compound & space group & functional & result \\
\hline
CaAu$_{4}$Sb & F$\bar{4}$3m & r²SCAN & absorption of a small sphere in water (400 to 700 nm) 12 μm²/μm³; absorption of a small sphere in water (700 to 1350 nm) 3.7 μm²/μm³ \\
Ba$_{4}$ScRu$_{3}$O$_{12}$ & R$\bar{3}$m & r²SCAN & formation energy -2.4 eV per atom \\